Calculated properties

PBEsol run on Si: the Si(001) surface with 1 Si and 4 H added, structure 51d815 finished: relative energy (starting structure = 0) = 0.62 eV